Compound  Space group  Method  Remark  Alloy formation enthalpy from the Cm parent compounds ICl and BrCl [meV atom⁻¹]
BrCl₂I  Cm  PET-OMat-S+D3(BJ) (machine-learned potential)  doubtful: the cell and its end members may not have kept one structure  1.499